Calculated properties

With PBEsol, we obtain for tetragonal Hf₄NbN₅ (space group I4/mmm) (biaxial ε_∥ = +4.5%, (001) plane) an atomic volume of 12.0 Å³ per atom.
With r²SCAN, we obtain for cubic MnTi₃O₄F₆ (space group Fm3̄m) a largest local spin magnetic moment μ_spin of 4.640 Bohr magnetons.
With mBJ, we obtain for rhombohedral Cd₃In₂O₆ (space group R3m) an effective mass of electrons of 0.28 m0.
Calculations on 1T-TiSe2 (space group P-3m1) (-0.8% biaxial strain in the (0001) plane) with r2SCAN+rVV10 yield a frequency of the lowest Γ-point optical mode (negative values denote imaginary frequencies) of 144.7 cm-1.
With HSE06@PBE, we obtain for cubic Ca₆N₂SbAs (space group Fm3̄m) (biaxial ε_∥ = +2.4%, (110) plane) a calculated energy band gap of 1.50 eV.
Calculations on tetragonal Hf₃TiO₈ (space group P4̄m2) with r²SCAN yield a ρ of 9.226 g/cm³, a mean distance to the closest neighbouring atom of 2.013 Å, a unit cell dimension a of 3.521 Å, a lattice constant c of 10.33 Å and a mean distance between the titanium site and the 4 closest atoms of 1.979 Å.
Calculations on MnP-type IrSi with PET-MAD-S 1.6 (machine-learned potential) yield a formation energy of -0.74 eV/atom. In experiments on IrSi (Pnma), the formation enthalpy is -128 kJ/mol (298 K).
Calculations on TiReS3Se (space group P3m1) (at 3 GPa) with rev-vdW-DF2 yield a density of states N(E) averaged over approximately E_F ± 0.2 eV of 0.706 states/eV per atom.
With HSE06, we obtain for monoclinic SnPtS₂Se₂ (space group P2/m) a calculated minimum vertical band gap of 1.153 eV.
With PBEsol, we obtain for monoclinic PdPt₂NiSi₄ (space group Pm) (under an applied pressure of 4 GPa) an atomic volume of 13.8 Å³ per atom.
With HSE06@PBE, we obtain for trigonal AlBN₂ (space group P3m1) (under +2.25% shear between [11̄00] and [112̄0]) a calculated energy band gap of 5.54 eV.
With r²SCAN, we obtain for HfTa3C4 (space group Pm-3m) (at 7.5 GPa) (remark: without LO-TO splitting) a maximum zone-center phonon frequency (no LO-TO splitting) of 676 cm-1.
Calculations on kutnohorite CaMnC₂O₆ with PBEsol yield a formation energy of -1.92 eV/atom.
Calculations on InGaSeTe (space group P-6m2) with r2SCAN+D4 yield an effective mass of electrons of 0.10 m0.
Calculations on BaTiO3 (space group Amm2) (-1.5% biaxial strain in the (010) plane) with HSE06 yield a calculated minimum vertical band gap of 3.712 eV. Measurements on unstrained BaTiO3 (tetragonal, P4mm) find a smallest direct gap of 3.05 eV (single crystal, 298 K, from k^2 extrapolation, optical absorption edge).
With LDA, we obtain for WP (space group P-6m2) a density of states N(E) averaged over approximately E_F ± 0.2 eV of 0.372 states/eV per atom and an average band velocity magnitude at E_F of 6.962 10⁵ m/s.